Q: What does r²SCAN+rVV10//rev-vdW-DF2 give for CO-precovered Ru(0001) (5.9 CO per nm²) with adsorbed Ru(PF₃) (in-plane cell area 1.02 nm²) (remark: the same calculation in rev-vdW-DF2 missed its lab check on clean surfaces; a bond is so stretched that an adsorbate may be little more than its pieces; a ligand is bound by another atom than usual)?
A: The weakening of adsorption relative to the clean surface (positive if weaker) is 0.50 eV.